| crystal | space group | case | method | result |
|---|---|---|---|---|
| BaCdBiF | P4/nmm | +1% strain applied along the [001] axis | GGA-PBE | average transverse strain -0.262 % |
| Zn4S3Te | Cm | - | revPBE | enthalpy of formation -0.6 eV per atom |
| D022 vanadium trialuminide | I4/mmm | - | GGA-PBEsol | density of states within about 0.2 eV of the Fermi energy 0.252 states/eV per atom; mean magnitude of the group velocity on the Fermi surface 2.004 10⁵ m/s |
| CoAu2InBi | P3m1 | - | SevenNet-l3i5 (machine-learned potential) | compression modulus 37 GPa |